Computed values

When the reaction Mo(PhEt)2* → Mo(PhEt)* + PhEt* on Mo(110) (PhEt: ethylbenzene) is calculated with harmonic transition-state theory on r²SCAN+rVV10//rev-vdW-DF2 (remark: the same calculation in rev-vdW-DF2 missed its lab check on barriers; the path may rise further; only an estimate, as no saddle converged), the decadic logarithm of the forward rate coefficient in s⁻¹ at 200 °C is 2.1, the decadic logarithm of the forward rate coefficient in s⁻¹ at 300 °C is 3.8, the decadic logarithm of the forward rate coefficient in s⁻¹ at 400 °C is 5.1, the log10(k_rev/s⁻¹) at 300 °C, per site at unit coverages is -28.1 and the log10 γ at 300 °C, γ = reaction probability per gas-surface collision is 0.0. We ran harmonic transition-state theory on rev-vdW-DF2 on the elementary step Ru(C2H5)* + O* → Ru(C2H4)* + OH* on Ru(10-15) (remark: this method missed its lab check on barriers) and found that its log10 of the forward reaction rate per site in s⁻¹ at unit coverages and 200 °C is 0.1, its log10 of the forward reaction rate per site in s⁻¹ at unit coverages and 300 °C is 2.4, its log10 of the forward reaction rate per site in s⁻¹ at unit coverages and 400 °C is 4.1 and its log10(k_rev/s⁻¹) at 300 °C, per site at unit coverages is 2.2.